First-principles data

trigonal Ta2C in P-3m1, #164, vacancy-assisted La migration, Ta-site substitutional–vacancy pair, vacancy also on the Ta site / DFT-r2SCAN / magnetic moment of La (in the lowest state): 0 μB / relaxation volume (in the lowest state): 4.9 Å³ / shortest La-Ta distance (in the lowest state): 2.85 Å / shortest La-C distance (in the lowest state): 2.90 Å
alpha-Al2O3, Ta at an interstitial site (Ta_i), charge -1, spin 1, about C1 symmetry, nucleus: Al with 6 O at 1.82 to 1.98 Å, 5.03 Å from the atom with the most spin / DFT-HSE06 (remark: this charge is never the stable one; the ground state is unsure) / quadrupole coupling eQVzz/h of ²⁷Al: -4.18 MHz / field-gradient asymmetry η: 0.55 / net spin on the atom (in its Voronoi cell): 0.005 electrons / net s spin on the atom (in its PAW sphere): 0.002 electrons / net p spin on the atom (in its PAW sphere): 0.002 electrons / net d spin on the atom (in its PAW sphere): 0.001 electrons
a-InGaZnO4 model prepared by cooling at 3 K/ps, Zn atom (neighbours O at 1.99, 2.00 and 2.13 Å; H at 1.65 Å; nearest metal Zn at 2.64 Å; 1.65 Å from the defect) at an O vacancy holding one H (charge -1; as H on metal; the missing O was bonded to 2 Ga and 2 Zn; nearest metals Ga at 1.6 Å, Zn at 1.7 Å, Zn at 2.0 Å, Ga at 2.5 Å and Zn at 3.4 Å) / DFT-r2SCAN (remark: not checked against measurements; a learned potential made the glass; it may ionize in a larger cell; metals trap two of the electrons, and in HSE06 such forms are almost never as stable as charge +1; without the cell's charged background, about 0.2 eV higher per unit of positive charge; with the core hole its sign may differ) / initial-state Zn 1s binding-energy shift (relative to its element's mean in the defect-free film): 0.32 eV / initial-state Zn 1s binding-energy shift (relative to the same atom without the defect): 0.39 eV
CO on a fluorinated bixbyite Y2O3(111) slab with 9.3 surface F per nm², not dissociated, surface concentration 0.52E14 cm-2 / rev-vdW-DF2//r2SCAN+rVV10 (remark: not checked against measurements; one of several forms of this termination) / adsorption energy (negative if bound): -0.34 eV
gas-phase abstraction TaH3Cp2 + NH2 → TaH2Cp2 + NH3 / transition-state theory with Eckart tunneling on ωB97M-V//ωB97X-D3(BJ) (remark: not checked against measurements; overstated, as the saddle lies below the reactants; strong spin-orbit coupling is left out) / log10 of the reaction probability per collision (100 °C, high-pressure limit): -2.4 / log10 of the reaction probability per collision (200 °C, high-pressure limit): -2.6 / log10 of the reaction probability per collision (300 °C, high-pressure limit): -2.8 / log10 of the reaction probability per collision (400 °C, high-pressure limit): -2.8
orthorhombic AlCu3 in Pmmn, #59, unsupported nanowire of diameter 0.47 nm with its axis along [100], made, 6 atoms per axial period (Al2Cu4), setting with b longer than a / PBEsol on rescaled r2SCAN geometries (remark: not checked against measurements) / excess energy over the bulk crystal (0 K, surplus atoms referred to Al metal): 1.187 eV/atom / excess energy per nominal surface area (0 K, surplus atoms referred to Al metal): 1.86 J/m²
interstitial O in amorphous In-Ga-Zn oxide (In:Ga:Zn = 2:1:3), at a site where it rests at charge 0 as a peroxide ion, with O bonded to Zn at 2.01 Å, Ga at 2.13 Å, Zn at 2.39 Å, and O bonded to Zn at 1.98 Å, Zn at 2.09 Å, In at 2.50 Å, Fermi level at the conduction band minimum, against ½O2 / DFT-r2SCAN (remark: a learned potential made the glass; not checked against measurements, and a related check on crystals missed; a single hole may be bound too weakly; one site in one model) / formation energy (charge -1): 0.31 eV
hexagonal AlN in P63mc, #186, decohesion at a (10-10) layer of bismuth atoms substituting for nitrogen, hexagonal wurtzite, bismuth sheet concentration 1.62 atoms per nm² or 1 for every 4 primitive 2D cells, uncharged cell, split between atomic planes spaced 1.79 Å, each surface exposing both Al and N / DFT-r2SCAN (remark: not checked against measurements) / change in the rigid work of separation per Bi atom (from the pure crystal's): -4.15 eV / peak traction (in rigid separation): 38.4 GPa / relative change in the peak traction (from the pure crystal's): -13.7 %
hydroxylated α-cristobalite SiO2(101) with 4.9 single silanols per nm², reaction O-ZnCl* + H → O-Zn* + HCl (ligand's removal by a hydrogen atom; following O-H* + ZnCl2 → O-ZnCl* + HCl; the grafted Zn is bonded to one O and one OH of the surface), 1.63 nm² supercell / r2SCAN+rVV10 / Bader charge of the reacting Zn atom at the transition state: 1.06 e / Bader charge of the reacting Cl atom at the transition state: -0.47 e / Bader charge of the reacting H atom at the transition state: 0.11 e
free-standing (-111) slab of monoclinic (P21/c) Hf0.5Zr0.5O2 with 6 cation layers, planes alternating Hf and Zr, unpassivated, 2 Ga substituting Hf plus 1 O vacancy per 44 Å² surface cell, dopants mid-film / r2SCAN+rVV10 (remark: not checked against measurements) / mean effective coordination number of Ga: 4.65 / mean bond length of Ga: 1.941 Å / mean Bader charge of Ga: 1.94 e / shortest distance from Ga to Ga: 3.50 Å / shortest distance from Ga to O vacancy: 2.22 Å / mean change in the bond vectors far from the dopants: 0.06 Å
Mo(CH2CHCH2)4 + HCOOH → Mo(CH2CHCH2)3(HCOO) + CH3CHCH2 TS (protolysis, gas phase), on the singlet potential energy surface / ωB97X-D3(BJ) / H-C distance (forming bond): 1.42 Å / H-C Mayer bond order (forming bond): 0.36
H-terminated Si(111) (one H per top-layer Si atom), C atom (in C2H2F3O2; bonded to 3 F and C) of reacted CF3COOH (turned into C2H2F3O2 (with H from the slab, on Si)), θ = 0.87 nm⁻² / HSE06 ΔSCF on r2SCAN+rVV10 geometries (remark: not checked against measurements; other products may be lower) / core-level C 1s binding-energy shift (relative to C bonded to 3 F and C in gaseous CF3COOH): -2.14 eV
CdF2(111) facet, reaction CdBr2* → Cd vacancy + CdBr2(g) at a top Cd atom (originally bonded to 7 F), 1.50 nm² supercell / HSE06-D3(BJ)//r2SCAN+rVV10 (remark: not checked against measurements) / desorption energy of the etch product: 4.21 eV
one Sr atom on free-standing monolayer 1H-MoTe2 with O in place of one Te of the upper face, where it lands from above, in a periodic sheet of 63 atoms / HSE06+rVV10 on r2SCAN+rVV10 geometries / highest filled level relative to the vacuum (on the atom's side): -4.11 eV / lowest empty level relative to the vacuum (on the atom's side): -3.18 eV
fluorinated monoclinic HfO2(-111) with a surface F density of 18.3 × 10¹⁴ cm⁻², surface Hf atom (bonded to 3 O and 5 F, and to N of the adsorbate; 1.6 Å below the adsorbate-free surface's top heavy atom) beside intact adsorbed Zr(NMe2)4, θ = 0.76 nm⁻² / r2SCAN ΔSCF on r2SCAN+rVV10 geometries (remark: its lab check passed, but had no case like this; the surface is metastable, as it has a lower form; a bond of the surface opens; less sure for a transition metal in a compound) / initial-state part of the Hf 4f7/2 shift (relative to the substrate's own line): 1.20 eV
Be/Zr co-substituted GaN in the layered hexagonal phase, kept flat, with cation-site fractions of 25% and 25%, respectively, zero external stress, random alloy modelled by one Ga24Be12Zr12N48 SQS / HSE06 on r2SCAN+rVV10 geometries (remark: this method missed its lab check) / computed band gap (counting any defect levels): 2.0 eV